First-principles data

LiTlHgTe2 in C2/m by DFT-HSE06 -> theoretical smallest direct gap 1.323 eV